Simulation summary

Within HSE06 hybrid DFT, the (10-10) surface of Fe2Co3Ga in P-3m1 (3.4 Å film) is found to have an average DOS within approximately ±0.2 eV of the Fermi level of 0.158 states/eV per atom, a DOS spin polarization near EF of 35.97 % and a highest spin moment of any atom of 3.338 Bohr magnetons.

Within MACE-MPA-0 (machine-learned potential), ordered Mg0.5Cd0.5Se in I-42d is found to have a bulk modulus K of 42 GPa.

Fe6IrGa intermetallic in R-3m was studied in BLYP, where its average DOS within approximately ±0.4 eV of the Fermi level equals 0.907 states/eV per atom, its DOS spin polarization near EF equals -15.88 % and its highest spin moment of any atom equals 2.397 Bohr magnetons.

Within optPBE-vdW, the (010) surface of Ca3Ga2Ge4 in C2/m (8.2 Å film) (remark: doubtful: the cells may differ in a second way, such as a distortion that only some of them made, so their differences needn't come from the stated change) is found to have an average DOS within approximately ±0.2 eV of the Fermi level of 0.303 states/eV per atom.

CsRbK2Sr4Bi4 in I4mm was studied in MS1 (remark: doubtful: it includes the strain energy of another functional's geometry), where its E_f equals -0.7 eV per atom.

Within r2SCAN meta-GGA, Pb substituting for Cu in K2CuNbS4 in Fddd (1 in 4) is found to have a net spin magnetisation per cell of 1 Bohr magnetons and a highest spin moment of any atom of 0.201 Bohr magnetons.

Within PET-OMat-S (machine-learned potential), Cu1 S1 Sc1 Se1 in C2/m is found to have a lowest Γ-point phonon frequency excluding acoustic modes (imaginary reported as negative) of 82.99 cm^-1.

The (001) face of Au5Ag6Ga intermetallic in Immm (t_film = 11.9 Å) was studied in HISS, where its theoretical energy gap equals 0.0 eV.

Within DFT-LDA, Cs4IrS4 in C2/m (remark: not the ground state; doubtful: the smearing may have much effect on the result) is found to have a net magnetic moment μ of 0.2 μB per atom.

The point defect Bi_{Se} in 1T-SnSe2 (1 in every 18 substituted) was studied in vdW-DF (remark: doubtful: it includes the strain energy of another functional's geometry), where its substitution energy E_sub equals 1.4 eV.

Within GGA-PBEsol, the point defect Sr_{La} in barium lanthanum oxide BaLaO in P4/nmm (1 in every 8 substituted) is found to have an average DOS within approximately ±0.4 eV of the Fermi level of 1.156 states/eV per atom.

Within r2SCAN meta-GGA, the (010) face of rubidium gold oxide Rb4Au2O in C2/m (t_film = 10.8 Å) is found to have an EA of 1.7 eV.

the scandium zirconium niobium carbide ScZr2NbC4 in Imma was studied in PBEsol+DMFT, where its maximum long-time d-shell magnetic moment in the paramagnetic phase equals 0.072 Bohr magnetons, its largest unscreened (instantaneous) d-shell local moment equals 1.645 Bohr magnetons and its quasiparticle mass enhancement 1/Z equals 1.009.

The point defect Cd_{Cu} in PtCuZn3 intermetallic in C2/c (1 in every 6 substituted) was studied in r2SCAN+SOC (remark: doubtful: it includes the strain energy of another functional's geometry), where its substitution energy E_sub equals 0.5 eV.

AuAg3In intermetallic in R3m was studied in r2SCAN meta-GGA, where its volume equals 19 Å³/atom.

Within r2SCAN meta-GGA, the point defect Sn_{In} (site 1 of 2) in Au12CuIn3 intermetallic in P4/mmm (1 in every 6 substituted) is found to have a substitution energy E_sub of 0.7 eV.